crystal  symmetry  case  theory  remark  result
Cs2MgI4 (cesium magnesium iodide)  I4/mmm  -  r²SCAN  -  formation energy from the elements -1.69 eV/atom
MgCd2S3 (magnesium cadmium sulfide)  Cmc21  (0 1 0) surface, d_slab = 3.5 Å  optPBE-vdW  -  calculated electronic band gap 2.46 eV
In15Ga9Te12AsSe11  P31m  -  r2SCAN+D3(BJ)  -  length of lattice vector a 7.066 Å; lattice parameter c 33.93 Å
In2Al2AsSb3  P1  neutral arsenic interstitial, 32-atom supercell, elemental reference states  LDA  doubtful: it includes the strain energy of another functional's geometry  formation energy 1.58 eV
Mg-Tm compound MgTm  Pm-3m  -  GGA-PBEsol  -  total magnetic moment per atom 0.60 Bohr magnetons per atom
CrPd14Ga  P4/mmm  neutral Cr-on-Pd antisite (site 2 of 5), 32-atom cell  r2SCAN+rVV10  -  electronic DOS in a window of about ±0.4 eV centered on the Fermi energy 1.125 states/eV per atom; spin polarization P close to the Fermi level 24.78 %; maximum local spin moment 3.452 μ_B
Hf3C2Sb  P63/mmc  neutral carbon interstitial, 36-site supercell  r2SCAN+SOC  -  electronic DOS in a window of about ±0.4 eV centered on the Fermi energy 0.292 states/eV per atom
Pt2Ni12Ge7 (platinum nickel germanide)  P-6  indium dopant on a germanium site (site 1 of 3), 1 in every 14 substituted  LDA  doubtful: it includes the strain energy of another functional's geometry  substitution energy 1.34 eV